Simulation summary

We ran r2SCAN on Lu₂Si₂Se₇ (C2/m) and found that its lowest optical phonon at the zone centre (negative if imaginary) is -126.0 cm⁻¹, its mean electronic relative permittivity is 7.014 and its long-wavelength refractive index (mean over directions) is 2.648.
We ran PBEsol on Cd₂MgS₂Se (I-4m2) (+0.8% biaxial strain in the (001) plane) and found that its lowest optical phonon at the zone centre (negative if imaginary) is 47.70 cm⁻¹, its mean lattice thermal conductivity at 300 K is 6.855 W/(m K), its lattice thermal conductivity across the c axis at 300 K is 7.621 W/(m K) and its mean lattice thermal conductivity at 300 K with a single isotope of each element is 7.024 W/(m K).
When MgCd2HgTe4 (P-42m) (at 3 GPa) is calculated with MACE-MPA-0 (machine-learned potential), the lowest optical phonon at the zone centre (negative if imaginary) is 11.91 cm⁻¹.
When Tl₂LaAcSe₂S₂ (P2/m) is calculated with r2SCAN, the lowest optical phonon at the zone centre (negative if imaginary) is 18.50 cm⁻¹, the mean electronic relative permittivity is 6.370 and the long-wavelength refractive index (mean over directions) is 2.524.
When Rh3NiGa2 (P2/m) (on the lattice of Rh3PtGa2) is calculated with r2SCAN, the lowest optical phonon at the zone centre (negative if imaginary) is 71.66 cm⁻¹.
We ran PBEsol on Ni4AlGe3 (Im-3m) and found that its lowest optical phonon at the zone centre (negative if imaginary) is 13.08 cm⁻¹.
When Mg2AgInSe4 (I-42m) (+1.5% biaxial strain in the (100) plane) is calculated with r2SCAN, the lowest optical phonon at the zone centre (negative if imaginary) is 46.78 cm⁻¹, the mean electronic relative permittivity is 5.602 and the long-wavelength refractive index (mean over directions) is 2.367.
When HgCuAgGeSe₄ (I-4) (+1% biaxial strain in the (100) plane, other dimensions held) is calculated with PBEsol, the lowest optical phonon at the zone centre (negative if imaginary) is 28.47 cm⁻¹.
We ran MACE-MPA-0 (machine-learned potential) on Cd4SnTe5 (R-3m) (on the lattice of Pb4SnTe5) and found that its lowest optical phonon at the zone centre (negative if imaginary) is -59.49 cm⁻¹.
When AuTa₄ (I4/m) is calculated with PBEsol, the lowest optical phonon at the zone centre (negative if imaginary) is 101.1 cm⁻¹.
When ScBa₂O₃ (Immm) is calculated with r2SCAN, the lowest optical phonon at the zone centre (negative if imaginary) is 84.53 cm⁻¹.
When CdPb₄Te₅ (I4/m) is calculated with GFN1-xTB (tight binding), the lowest optical phonon at the zone centre (negative if imaginary) is 35.83 cm⁻¹.